{"formula": "ordered Hf0.5Zr0.5O2", "sg": "Pc", "case": "Fe_Hf, polar orthorhombic phase, Hf and Zr in alternate (001) planes, charge +2, spin 2, about C1 symmetry, nucleus: Zr with 7 O at 2.01 to 2.35 Å, 3.28 Å from the atom with the most spin", "xc": "DFT-HSE06", "remark": "hardly checked against measurements for such a metal; a lower, rearranged state exists; the ground state is unsure; the isotropic part is numerically unsure by about 3 MHz; the isotropic part lacks core polarization", "⁹¹Zr Fermi contact term A_iso [MHz]": -3.69}
{"formula": "monoclinic O2Zr", "case": "(N_O–H_i) defect complex, charge -1, spin 1/2, on the O site with 3 Zr at a mean 2.09 Å, about C1 symmetry, nucleus: Zr with 6 O at 2.13 to 2.28 Å, 1 N at 2.17 Å and 1 H at 2.41 Å, with the most spin", "xc": "DD-PBE0 on HSE06 geometries", "remark": "hardly checked against measurements for such a metal; this charge is never the stable one; much of the isotropic part may be the PAW potential's error; the isotropic part is numerically unsure by about 3 MHz; the orbital term is left out, and may be large; the isotropic part lacks core polarization", "⁹¹Zr Fermi contact term A_iso [MHz]": 55.7}